First-principles data

| compound | space group | case | theory | result |
|---|---|---|---|---|
| Mg₄CuAl | I422 | - | r²SCAN | electronic DOS in a window of about ±0.2 eV centered on the Fermi energy 0.374 states/eV per atom; ħω_p (directional average) 6.317 eV; bare in-plane plasma frequency ωp,ab 6.478 eV; ħω_p,c 5.984 eV; direction-averaged resistivity scaling figure of merit (ρ0λ) 11.29 10⁻¹⁶ Ω m²; resistivity–mean free path product in the basal plane 10.71 10⁻¹⁶ Ω m² |
| CaAuLi | Imm2 | pressure: 3 GPa | rVV10 | electronic DOS in a window of about ±0.2 eV centered on the Fermi energy 0.469 states/eV per atom |